{"formula": "TiAlN2", "sg": "I41/amd", "case": "F migration by the interstitial mechanism, at rest F takes a site of N and pushes that atom out, at the highest saddle for diffusion in three dimensions, F next to 1 Al and 1 Ti and 2 N", "xc": "r2SCAN meta-GGA", "minimum F-Al distance [Å]": 1.62, "minimum F-Ti distance [Å]": 1.92, "minimum F-N distance [Å]": 2.02, "d(F–nearest ideal Al site) [Å]": 1.08, "F jump distance [Å]": 2.15}